| crystal | symmetry | case | functional | remark | substitution energy [eV] |
|---|---|---|---|---|---|
| Rb4Pd3Ni3S8 | C2 | Cr substituting for Ni (site 3 of 3), 1 in 6 | MACE-MPA-0 (machine-learned potential) | - | -0.21 |
| AlN (aluminum nitride) | - | Ga at the Al position (GaAl), 1 out of 24 | SevenNet-l3i5 (machine-learned potential) | - | 1.95 |
| trigonal Mo3Se3Te5W | P3m1 | As at the Te position (AsTe) (site 1 of 5), 1 out of 15 | DFT (LDA) | doubtful: it includes the strain energy of another functional's geometry | 0.69 |
| rhombohedral Ge3N8Si3 | R3 | C at the N position (CN) (next to 3 Si), 1 out of 16 | SevenNet-l3i5+D3(BJ) (machine-learned potential) | - | 2.88 |
| InScGaAlO6 | R3 | Pb substituting for In, 1 in 4 | MACE-MPA-0 (machine-learned potential) | - | 2.31 |
| trigonal Mo2SSe2Te | P3m1 | P at the Se position (PSe) (site 1 of 2), 1 out of 8 | vdW-DF | doubtful: it includes the strain energy of another functional's geometry | 1.12 |
| SiGe | Pm | Al substituting for Si (site 3 of 6), 1 in 12 | PET-MAD-S 1.6 (machine-learned potential) | - | 0.48 |
| Ti4Si3Ge | Fmmm | Sc substituting for Ti (site 2 of 2), 1 in 16 | DFT (r2SCAN) | - | 0.18 |
| rhombohedral Al5BN6 | R3 | Si at the B position (SiB), 1 out of 4 | PBE+D3 | doubtful: it includes the strain energy of another functional's geometry | 1.32 |
| monoclinic GaIn2Sb3 | Pm | Te at the Sb position (TeSb) (site 2 of 6), 1 out of 12 | LAK | doubtful: it includes the strain energy of another functional's geometry | 0.01 |
| Sb2As2Se3Te3 | Cm | Bi substituting for Se (site 1 of 3), 1 in 9 | r2SCAN+D3(BJ) | doubtful: it includes the strain energy of another functional's geometry | 1.55 |
| CsCl-type SiRu | Pm-3m | Hf substituting for Si, 1 in 16 | PW91 | doubtful: it includes the strain energy of another functional's geometry | -0.33 |
| rock-salt zirconium nitride | Fm-3m | S at the N position (SN), 1 out of 16 | SCAN | doubtful: it includes the strain energy of another functional's geometry | 2.41 |
| monoclinic Se2Te3Zn5 | Cm | In at the Zn position (InZn) (site 1 of 5), 1 out of 15 | DFT-PBE | - | 1.18 |
| trigonal Hf2N3Nb | P-3m1 | W at the Nb position (WNb), 1 out of 4 | DFT-PBE | - | 2.43 |
| Ta2SSe3 | P3m1 | Br substituting for Se (site 3 of 3), 1 in 12 | BLYP | doubtful: it includes the strain energy of another functional's geometry | -0.42 |
| trigonal S2Se2TaW | P3m1 | Bi at the Ta position (BiTa) (next to 3 S and 3 Se), 1 out of 6 | PBE+D3(BJ) | - | 4.56 |
| Cu2InAlO4 | P-1 | Ge substituting for Al, 1 in 4 | DFT-PBE | - | 4.52 |
| hexagonal MoS4W | P-6m2 | N at the S position (NS) (next to 3 W), 1 out of 16 | r2SCAN+rVV10 | doubtful: it includes the strain energy of another functional's geometry | 1.58 |
| Ti2VPt | Fm-3m | Ag substituting for Pt, 1 in 8 | PET-OMat-S (machine-learned potential) | - | 2.77 |
| orthorhombic Hf3O8Zr | Amm2 | Y at the Hf position (YHf) (site 1 of 2), 1 out of 6 | DFT-PBEsol | doubtful: it includes the strain energy of another functional's geometry | 2.35 |
| zinc-blende GaP | F-43m | As substituting for P, 1 in 16 | DFT-PBE | - | 0.21 |
| monoclinic Al2As5Ga4N | Pm | Ge at the Ga position (GeGa) (site 2 of 4), 1 out of 8 | DFT-PBEsol | - | 0.77 |
| rhombohedral In3O6Sc | R3 | Cd at the In position (CdIn) (site 3 of 3), 1 out of 12 | DFT (LDA) | - | 3.18 |
| tetragonal GeSiW | I4mm | Sb at the Ge position (SbGe), 1 out of 9 | PET-MAD-S 1.6 (machine-learned potential) | - | 1.67 |
| Sn4S7Se | R3m | Cl substituting for S (site 2 of 3), 1 in 14 | DFT (LDA) | - | -0.58 |
| C-type yttrium oxide | - | Sc at the Y position (ScY) (site 2 of 2), 1 out of 16 | DFT-PBE | - | 0.31 |
| Cu2FeSnS4 | Fmm2 | Al substituting for Sn, 1 in 4 | PET-OMat-S (machine-learned potential) | - | -1.78 |
| monoclinic C4GeSi3Sn2 | Cm | N at the C position (NC) (site 4 of 4), 1 out of 12 | DFT (LDA) | doubtful: it includes the strain energy of another functional's geometry | -1.29 |
| A15 GaNb3 | - | Cd at the Ga position (CdGa), 1 out of 8 | SevenNet-0 (machine-learned potential) | - | 1.64 |
| orthorhombic Mo2S8TaTi | Pmm2 | Cl at the S position (ClS) (next to 1 Mo and 2 Ti), 1 out of 32 | r2SCAN+D3(BJ) | - | -1.05 |
| tetragonal Ge2N4Si | I-42d | S at the N position (SN), 1 out of 16 | DFT-PBE | - | 3.15 |